Simulation summary

GeH(GeH3)2-GeH3 germanium cluster model with its Ge-Ge bond oxidized by peroxyacetic acid and HF in aqueous solution, 3 additional explicit water molecules, 1 M preassociated etchant, single-step oxidation
functional: LC-ωPBE-D3(BJ)/SMD//B3LYP-D4
remark: this method missed its lab check; the change with temperature is unreliable; B3LYP-D4 and ωB97M-V disagree, so the saddle may be misplaced; ωB97M-V's barriers for Ge and SiGe are far above those from measured etch rates
log10 of the per-bond transition state theory rate in s⁻¹ at 80 °C with 1 M preformed etchant complex: -13.4

aqueous oxidation of the Si-H bond of SiH2(GeH3)-H (a SiGe cluster model) by H2O2 with NH3, 3 extra explicit H2O, preassociated etchant at 1 mol/L, multistep oxidation
functional: LC-ωPBE-D3(BJ)/SMD//B3LYP-D4
remark: this method missed its lab check; the change with temperature is unreliable
log10 of the per-bond transition state theory rate in s⁻¹ at 80 °C with 1 M preformed etchant complex: -8.3

aqueous cleavage of the Zn-O bond of Zn(OH)(H2O)2-OZn(OH)(H2O)2 (a cluster model of an oxide of In, Ga, Zn or Sn, such as IGZO or ITO) by Cl⁻, plus 3 explicit H2O, etchant conc. 1 M, route beginning with attachment of the incoming group to the metal
functional: ωB97M-V/C-PCM//B3LYP-D4
remark: this method missed its lab check; the change with temperature is unreliable; the metal has fewer neighbors than in many solids, so may react far more easily than its film; the metal may hold too few waters; ωB97M-V's barriers on metals are below measured ones; forms with a further bridge, which can be much lower, were left out
base-10 logarithm of the per-bond Eyring rate in s⁻¹ at 80 °C and an etchant concentration of 1 mol L⁻¹: 6.8

the aqueous cleavage of the Si-O bond of Si(OH)3-OC2H5 (a cluster model of deposited SiO2) by H3PO4, 3 further explicit waters, etchant at 1 mol/L, associative path
functional: ωB97M-V/C-PCM//B3LYP-D4
remark: this method missed its lab check; the change with temperature is unreliable
base-10 logarithm of the per-bond Eyring rate in s⁻¹ at 80 °C and an etchant concentration of 1 mol L⁻¹: 1.8
base-10 logarithm of the per-bond Eyring rate in s⁻¹ at 160 °C and an etchant concentration of 1 mol L⁻¹: 1.7

the aqueous cleavage of the Si-Si bond of Si(SiH3)(OH)2-SiH3 (a cluster model of silicon) by HF, 4 further explicit waters, etchant at 1 mol/L, associative path
functional: LC-ωPBE-D3(BJ)/SMD//B3LYP-D4
remark: this method missed its lab check; the change with temperature is unreliable
base-10 logarithm of the per-bond Eyring rate in s⁻¹ at 80 °C and an etchant concentration of 1 mol L⁻¹: -2.1

aqueous oxidation of the Si-H bond of SiH2(SiH3)-H (a cluster model of silicon) by H2O2 with HF, 3 extra explicit H2O, preassociated etchant at 1 mol/L, multistep oxidation
functional: PBE0-D3(BJ)/SMD//B3LYP-D4
remark: this method missed its lab check; the change with temperature is unreliable
log10 of the per-bond transition state theory rate in s⁻¹ at 80 °C with 1 M preformed etchant complex: -7.5

aqueous cleavage of the Si-H bond of Si-H at a corner of a ten-atom cage cut from silicon and capped with H, as on a (111) face (a cluster model of silicon) by water (helped by H3PO4), extra explicit waters: 3, etchant: 1 M, mechanism: associative
functional: ωB97M-V/C-PCM//B3LYP-D4
remark: this method missed its lab check; the change with temperature is unreliable
base-10 logarithm of the per-bond Eyring rate in s⁻¹ at 80 °C and an etchant concentration of 1 mol L⁻¹: -14.4
base-10 logarithm of the per-bond Eyring rate in s⁻¹ at 160 °C and an etchant concentration of 1 mol L⁻¹: -11.4

cleavage of the Si–O bond in SiH3-OH by OH⁻ in aqueous solution, extra explicit waters: 3, etchant: 1 M, mechanism: associative
functional: r2SCAN-D4/SMD//B3LYP-D4
remark: this method missed its lab check; the change with temperature is unreliable
base-10 logarithm of the per-bond Eyring rate in s⁻¹ at 80 °C and an etchant concentration of 1 mol L⁻¹: 4.9

F⁻-induced Si–Ge bond scission in the SiGe model cluster Si(GeH3)(OH)2-GeH3 in water, extra explicit waters: 2, etchant: 1 M, mechanism: associative
functional: ωB97M-V/C-PCM//B3LYP-D4
remark: this method missed its lab check; the change with temperature is unreliable; ωB97M-V's barriers for Ge and SiGe are far above those from measured etch rates
base-10 logarithm of the per-bond Eyring rate in s⁻¹ at 80 °C and an etchant concentration of 1 mol L⁻¹: 9.3

the aqueous cleavage of the Ti-N bond of Ti(OOH)(OH)2-NHTi(OH)3 (a cluster model of titanium nitride in peroxide) by HF, 3 further explicit waters, etchant at 1 mol/L, a path on which the metal first binds the new group
functional: r2SCAN-D4/SMD//B3LYP-D4
remark: this method missed its lab check; the change with temperature is unreliable; the metal has fewer neighbors than in many solids, so may react far more easily than its film; the metal may hold too few waters; ωB97M-V's barriers on metals are below measured ones; forms with a further bridge, which can be much lower, were left out
base-10 logarithm of the per-bond Eyring rate in s⁻¹ at 80 °C and an etchant concentration of 1 mol L⁻¹: 10.7

Si-Si scission by F⁻(aq) (Si model cluster: SiH(SiH3)2-SiH3), extra explicit waters: 3, etchant: 1 M, mechanism: associative
functional: PBE0-D3(BJ)/SMD//B3LYP-D4
remark: this method missed its lab check; the change with temperature is unreliable
base-10 logarithm of the per-bond Eyring rate in s⁻¹ at 80 °C and an etchant concentration of 1 mol L⁻¹: -6.4

the aqueous cleavage of the Ge-O bond of GeH(SiH3)2-OH (a cluster model of SiGe) by HF with H3O⁺, 3 further explicit waters, etchant at 1 mol/L, its parts already together, associative path
functional: r2SCAN-D4/SMD//B3LYP-D4
remark: this method missed its lab check; the change with temperature is unreliable; rough, as its top isn't a saddle
log10 of the per-bond transition state theory rate in s⁻¹ at 80 °C with 1 M preformed etchant complex: 8.7

water-induced In–As bond scission in aqueous In(OH)2(H2O)-AsH2 (a molecular model of InAs), hydrolyzed in pure water, 2 more waters included explicitly
functional: ωB97M-V/C-PCM//B3LYP-D4
remark: this method missed its lab check; the change with temperature is unreliable; the metal has fewer neighbors than in many solids, so may react far more easily than its film; the metal may hold too few waters; ωB97M-V's barriers on metals are below measured ones
log10 of the Eyring rate constant per bond (s⁻¹) in pure water at 80 °C: -5.5
log10 of the Eyring rate constant per bond (s⁻¹) in pure water at 160 °C: -3.1

the aqueous oxidation of the Ge-Si bond of GeH(OH)2-SiH3 (a cluster model of SiGe) by H2O2, 3 further explicit waters, etchant at 1 mol/L, multistep oxidation
functional: PBE0-D3(BJ)/SMD//B3LYP-D4
remark: this method missed its lab check; the change with temperature is unreliable; ωB97M-V's barriers for Ge and SiGe are far above those from measured etch rates
base-10 logarithm of the per-bond Eyring rate in s⁻¹ at 80 °C and an etchant concentration of 1 mol L⁻¹: -0.1

Ge-Ge bond-breaking step in germanium etching by aqueous F⁻ (cluster model GeH2(GeH3)-GeH3), microsolvated by 2 additional H2O, c(etchant) = 1 mol/L, direct path without an adduct
functional: ωB97M-V/C-PCM//B3LYP-D4
remark: this method missed its lab check; the change with temperature is unreliable; ωB97M-V's barriers for Ge and SiGe are far above those from measured etch rates
base-10 logarithm of the per-bond Eyring rate in s⁻¹ at 80 °C and an etchant concentration of 1 mol L⁻¹: -8.5

the aqueous cleavage of the Ge-Si bond of Ge(SiH3)(OH)2-SiH3 (a cluster model of SiGe) by water, 2 further explicit waters, in pure water, direct path with no adduct
functional: LC-ωPBE-D3(BJ)/SMD//B3LYP-D4
remark: this method missed its lab check; the change with temperature is unreliable; ωB97M-V's barriers for Ge and SiGe are far above those from measured etch rates
log10 of the Eyring rate constant per bond (s⁻¹) in pure water at 80 °C: -14.6
log10 of the Eyring rate constant per bond (s⁻¹) in pure water at 160 °C: -11.0